Calculated properties

Task: estimate the DFT-HSE06 result for Li substituting for Al (8-fold site) in Pd5Al3 (Pbam) (1 in 12).
Answer: electronic DOS in a window of about ±0.4 eV centered on the Fermi energy 0.231 states/eV per atom

Q: What does DFT-r2SCAN give for a Mo-for-Ta substitution (12-fold site) in orthorhombic Ta3B4 (#71) (1 in 15)?
A: The electronic DOS in a window of about ±0.4 eV centered on the Fermi energy is 0.273 states/eV per atom.

Task: estimate the DFT (LDA) result for tetragonal Ac4O4Br3Cl (#107).
Answer: orientationally averaged effective hole mass (harmonic average) 0.734 mₑ

Q: What does WC give for the (001) surface of Te (Pm-3m) (9.5 Å film) (remark: doubtful: it includes the strain energy of another functional's geometry)?
A: The surface energy per unit area is 0.21 J/m².

Task: estimate the r2SCAN+SOC result for a neutral La interstitial in hexagonal LaTa6Sn6 (#191) (26-atom cell, from the pure elements).
Answer: energy of formation 2.78 eV

Task: estimate the DFT-PBEsol result for the tetragonal ZrAuGe2(100) surface (#129) (13.6 Å film).
Answer: calculated band gap 0.00 eV

Q: What does r2SCAN+D3(BJ) give for monoclinic As7P5Te12 (#8)?
A: The enthalpy of formation is 0.12 eV atom⁻¹.

Q: What does PBEsol+DMFT give for a Sb-for-Co substitution in orthorhombic CuCoSnS4 (#74) (1 in 4)?
A: The maximum long-time d-shell magnetic moment in the paramagnetic phase is 0.671 Bohr magnetons and the largest instantaneous d-shell magnetic moment is 1.436 Bohr magnetons.

Task: estimate the DFT-HSE06 result for the neutral Hf vacancy (site 3 of 3) in monoclinic Hf5TiN6 (#10) (24-atom cell, from the pure elements) (remark: doubtful: it includes the strain energy of another functional's geometry).
Answer: energy of formation 2.38 eV

Task: estimate the DFT-r2SCAN result for Hf substituting for In (7-fold site) in Pd3In7 (Im-3m) (1 in 28).
Answer: a-axis lattice constant 9.495 angstrom, average distance from the dopant site to its 7 nearest neighbors 2.925 angstrom and per-atom volume change ΔV/V0 -0.142 %

Task: estimate the sX-LDA result for 3R-copper aluminum oxide.
Answer: calculated largest gap near EF 3.655 eV and calculated occupied-unoccupied gap 3.655 eV

Q: What does mBEEF give for the monoclinic LiPoO2Br(010) surface (#11) (8.2 Å film) (remark: doubtful: it includes the strain energy of another functional's geometry)?
A: The surface energy per unit area is 0.33 J/m².